{"compound": "pristine Co(0001) against a methylated amorphous SiO2 model of SiOCH bearing 2.8 Si-CH3 and 1.4 OH groups per nm²", "system": "initial uptake of bis(ethylcyclopentadienyl)ruthenium after the inhibitor aniline (100 Pa; a layer with a one-molecule gap in each cell wherever it stays), P_prec = 10 Pa", "method": "transition-state theory on optB88-vdW//r2SCAN+rVV10 (no better than guessing on published processes)", "remark": "r2SCAN+rVV10 missed its lab check on sticking probabilities; first steps on ideal surfaces, not a film's selectivity; one patch of a glass that a learned potential made; the slab may have a lower form; this approach missed its lab check on selectivity; uptake on Co(0001) may be too high; uptake on SiOCH is rough", "log10 uptake rate on Co(0001) minus log10 uptake rate on SiOCH at 250 °C": 14.7, "log10 uptake rate on Co(0001) minus log10 uptake rate on SiOCH at 350 °C": 12.3}